Computed values

1. amorphous ternary oxide containing gallium and zinc in a mole ratio of 5 to 1, O atom (bonded to 2 Ga and 1 Zn; 2.86 Å from the defect) at an O vacancy holding one H (charge +1; as H on metal; the missing O was bonded to 3 Ga; nearest metals Ga at 1.9 Å, Ga at 2.0 Å, Ga at 2.1 Å, Ga at 3.0 Å and Ga at 3.5 Å): LAK on r2SCAN geometries (remark: such values missed their lab check; a learned potential made the glass) nuclear quadrupole coupling constant C_Q of ¹⁷O 5.48 MHz
2. zirconium disilicide (Cmcm), Sb diffusion by exchange with a vacancy, on Si's site, paired with a Si vacancy, axes c < a < b: RPBE on r2SCAN geometries (remark: the same calculation in r2SCAN missed its lab check) activation energy for diffusion with a frozen-in vacancy concentration 0.70 eV
3. amorphous ternary oxide containing indium and zinc in a mole ratio of 1 to 2, Zn atom (with a share of the trapped electrons; neighbours O at 1.96, 1.99 and 2.08 Å; nearest metal Zn at 2.44 Å; 1.65 Å from the defect) at an O vacancy (charge 0; the missing O was bonded to 3 Zn; nearest metals Zn at 1.5 Å, Zn at 1.7 Å, Zn at 1.7 Å, Zn at 2.9 Å and Zn at 3.2 Å): r2SCAN ΔSCF (remark: not checked against measurements; a learned potential made the glass) Zn 2p core-level shift (CLS) from the mean Zn binding energy in the pristine film 0.13 eV
4. uncharged 180° domain wall in a CuInP2S6-type monolayer of CuAlP2S6, started between two rows of mobile ions, two walls per 4 cells: r2SCAN+rVV10 (remark: not checked against measurements; the wall may be at a saddle, and functionals differ widely) DW energy E_DW (negative if the striped state is preferred) -16.69 meV/Å, wall width w from the largest gradient between rows 5.0 angstrom, max. polar off-centering between DWs divided by the monodomain value 1.03
5. amorphous indium gallium zinc oxide with an atomic ratio of In:Ga:Zn = 1:3:6, O atom (bonded to 2 Ga and 1 Zn; 3.90 Å from the defect) at interstitial H (charge -1; as H on metal; nearest metals In at 1.8 Å, Zn at 1.9 Å, Zn at 2.5 Å, Zn at 3.0 Å and Zn at 3.0 Å): LAK on r2SCAN geometries (remark: such values missed their lab check; a learned potential made the glass; usually not the lowest form at this charge) nuclear quadrupole coupling constant C_Q of ¹⁷O 4.45 MHz
6. reaction NH₃* → NH₂* + H* on Ru(10-15) precovered with 0.6 p-cymene per nm², 1.69 nm² cell, cymene: p-cymene: harmonic transition-state theory on optB88-vdW//rev-vdW-DF2 (remark: the same calculation in rev-vdW-DF2 missed its lab check on clean surfaces' barriers; the barrier may be too high, as the path starts above the reactants' lowest state; the search may have missed a lower arrangement of the layer) log10 of the forward rate coefficient in s⁻¹ at 200 °C 4.8, log10 of the forward rate coefficient in s⁻¹ at 300 °C 6.2, log10 of the forward rate coefficient in s⁻¹ at 400 °C 7.2, log10 of the site-normalized backward rate constant in s⁻¹ at unit coverages, 300 °C -0.8
7. a Si vacancy near the interface of nitrided SiO2 on the polar faces of 4H-SiC, 3.2 Å into the 4H-SiC from interface 1, the Si face, (0001), of 4H-SiC against nitrided SiO2, at a site bonded to 4 C: TASK (remark: one site in one model; the same calculation in HSE06 missed its lab check) effective correlation energy U (negative for negative-U behavior), charge state -2 0.75 eV, effective correlation energy U (negative for negative-U behavior), charge state -3 0.52 eV
8. gas-phase dissociative ionization e⁻ + P(OH)(OiPr)2 → P(OiPr)2⁺ + OH + 2 e⁻: r2SCAN-D4//ωB97X-D3(BJ) (remark: not checked against measurements) minimum energy thermochemically required for the reaction at 0 K 10.34 eV
9. hydroxylated monoclinic HfO2(-111), with 2.3 terminal OH and 2.3 bridging OH per nm², band of the antisymmetric Hf-O stretch of O bonded to four Hf (mixed with the symmetric Hf-O stretch of OH bonded to two Hf; Hf-O stretch of O bonded to C and Hf; one mode per cell) at the reacting site after the step O-H* + Hf(OMe)4 → O-Hf(OMe)3* + MeOH, 1.3 nm² cell: r2SCAN+rVV10 (remark: the product may have lower forms; less sure, as it couples to atoms that were held) fraction of the band's vibrational character from the assigned motion 30 %
10. Ge(111), with one H on each top Ge atom, after replacing 0.8 H per nm² by F, removal of one surface atom as GeF(g), 1.25 nm² cell: RPBE//r2SCAN+rVV10 (remark: not checked against measurements; an upper bound) energy cost of removal at the easiest site found, with any ligands abstracted from the surface 3.46 eV
11. amorphous indium gallium zinc oxide (In:Ga:Zn = 5:1:6 in atomic ratio) with interstitial fluorine, site where it relaxes to a fluoride ion in charge state -1, F coordinated to two Zn atoms at 1.95 and 1.97 Å, E_F at the CBM, relative to ½F₂: DD-PBE0 (remark: a learned potential made the glass; not checked against measurements; one site in one model; includes a lasting rearrangement of the glass) formation energy of the defect in the -1 charge state -3.18 eV
12. antipolar orthorhombic (Pbca) ZrO2, clamped to the polar phase's (011) plane at +2% biaxial strain, in its own lowest orientation: HSE06 on r2SCAN+rVV10 geometries (remark: not checked against measurements) highest occupied electronic level measured from that of the polar Pca2_1 film, with energies lined up at the anions -0.08 eV, CBM relative to the polar Pca21 film's CBM, anion-aligned -0.18 eV
13. an As dangling bond (backed by one Al, one Ga and one In) with added SH near the interface of Al2O3 on As-terminated In0.5Ga0.5As(001), 0.8 Å into the In0.5Ga0.5As from interface 2, the lower As-terminated (001) face of In0.5Ga0.5As against Al2O3: r²SCAN (remark: one site in one model; the defect moves or rebonds away from this site; the site was built around H, so may be tight; a lower structure may be missing; the passivant also bonds to other atoms; includes a wider rearrangement of the stack; a nearby site is lower; a lower state of another sort isn't counted; not checked against measurements) passivation reaction energy (negative if exothermic) exchanging atoms with orthorhombic S8 and H2 molecules (Fermi level at mid-gap of In0.5Ga0.5As) -0.52 eV, ΔE_pass for H₂S → 1/2 H₂ passivation (exothermic < 0), E_F at midgap of In₀.₅Ga₀.₅As -0.24 eV
14. H interstitial near the interface of fully strained Al₀.₅Ga₀.₅N on GaN(0001), depth 2.7 Å in GaN from interface 1 between Ga-face (0001) GaN and Al₀.₅Ga₀.₅N, coordinated by 1 N at q = +1, by 3 Ga at q = -1: TASK (remark: one site in one model; shallow levels aren't counted; its depth differs with its charge) energetically favoured charge state with E_F at the top of the GaN valence band 1 e, q(E_F = E_CBM), GaN -1 e
15. α-cristobalite SiO2(101) with 4.9 single silanols per nm², F atom (in a molecule with no bond to the surface; bonded to Br; accepting 2 H bonds from O; one of 2 alike) of intact adsorbed BrF3, coverage 0.61 per nm²: r2SCAN on r2SCAN+rVV10 geometries Bader atomic charge q(F) in the electronic ground state -0.63 e, Bader charge of F with the core hole (hole charge included) 0.01 e, gain in QTAIM electron population of the adsorbate due to the core hole (exaggerates the charge transfer) 0.16, difference between the highest and lowest initial-state F 1s shifts of like atoms 0.49 eV
16. hydroxylated MgO(111), with 13.1 bridging OH per nm², B atom (bonded to 3 Cl, and to O of the surface) of intact adsorbed BCl3, coverage 1.09 per nm²: r2SCAN ΔSCF on r2SCAN+rVV10 geometries (remark: its lab check passed, but had no case like this; a bond of the surface opens) B 1s core-level binding energy (CLBE, from the surface's pre-adsorption vacuum level, aligned to one measured peak) 195.39 eV
17. short-circuited Pd(001)/PbZr₀.₅Ti₀.₅O₃(001)/Pd(001) capacitor with a tetragonal P4mm film, 17 cation planes thick, ending in (Zr,Ti)O2, ordered alloy, fcc Pd strained to fit the film, abrupt single-domain model, planes counted from the interface that the polarization points away from: r2SCAN+rVV10 (remark: not checked against measurements) out-of-plane polar cation–anion displacement in cation layer 7 0.32 angstrom, out-of-plane polar cation–anion displacement in cation layer 8 0.43 angstrom, out-of-plane polar cation–anion displacement in cation layer 9 0.32 angstrom, out-of-plane polar cation–anion displacement in cation layer 10 0.43 angstrom, out-of-plane polar cation–anion displacement in cation layer 11 0.32 angstrom, out-of-plane polar cation–anion displacement in cation layer 12 0.43 angstrom
18. gaseous ZnClBr, name: bromochlorozinc: r2SCAN-D4//ωB97X-D3(BJ) (remark: not checked against measurements; this method's vertical and adiabatic electronic energies are in an impossible order, so at least one is poor) ionization energy (adiabatic) 10.69 eV
19. bare Re(0001), ordered monolayer of the phosphonic acid C10H6F17O3P (R-PO(OH)2 → RPO3H* + ½ H2, R = 1H,1H,2H,2H-perfluorodecyl), 3.81 molecules per nm², 1 per cell: BEEF-vdW on rev-vdW-DF2 geometries (remark: this kind of calculation missed its lab check; such changes were mostly too negative) change in work function after coating (Δφ) -0.32 eV
20. SiH₃N(CH₃)₂* → N(CH₃)₂* + SiH₃* on the (111) face of NiSi, Ni/Si-terminated, with 8.6 CO nm⁻² preadsorbed, cell cross-section 1.16 nm^2: r2SCAN+rVV10//rev-vdW-DF2 (remark: the same calculation in rev-vdW-DF2 missed its lab check on clean surfaces' barriers; the surface itself rearranges; the layer rearranges into a higher form than its reference, and a lower one may exist; only an estimate, as no saddle converged) barrier height from the adsorbed reactant to the transition state 2.41 eV, E_a,app (from the gas-phase reactant) 1.93 eV
21. alpha-AlF₃ (01-12), 6-fold coordinated site, reaction Al(py)* + pyridine(g) → Al(py)2* (py = pyridine) at a top Al atom (originally bonded to 6 F), 1.92 nm^2 surface supercell: ωB97M-V//r2SCAN+rVV10 (remark: not checked against measurements; a state may be metastable) reaction energy of the ligand's uptake -0.37 eV
22. transition state 2 of the SiH(GeH₃)(OH)-GeH₃ + NH₂O⁻ reaction in aqueous solution (Si–Ge scission, cluster model of SiGe), 3 further explicit waters, etchant at 1 mol/L, associative path; at this point: Si-Ge breaks: B3LYP-D4/C-PCM Si(central)–Ge(leaving) bond length 3.098 angstrom, imaginary frequency magnitude 55 cm⁻¹
23. N-for-O substitution in amorphous Ga-Zn oxide with 1 Ga to every 2 Zn, site-averaged: HISS (remark: a learned potential made the glass; not checked against measurements, and a related check on crystals missed) ΔE_rxn of O vacancy filling (½N₂ reference, charge 0 → -1, E_F = E_C, negative when favored) -0.60 eV, ΔE_rxn of O vacancy filling (½N₂ reference, charge +2 → -1, E_F = E_C, negative when favored) -2.23 eV
24. H-transfer step from adsorbed CH₂C(O)CHC(CH)O to the Rh(100) surface, CH₂C(O)CHC(CH)O* → CH₂C(O)CHC(C)O* + H*: harmonic transition-state theory on r2SCAN+rVV10//rev-vdW-DF2 (remark: the same calculation in rev-vdW-DF2 missed its lab check on barriers) log10 of the forward rate coefficient in s⁻¹ at 200 °C 7.6, log10 of the forward rate coefficient in s⁻¹ at 300 °C 8.7, log10 of the forward rate coefficient in s⁻¹ at 400 °C 9.5, log10 of the site-normalized backward rate constant in s⁻¹ at unit coverages, 300 °C 6.3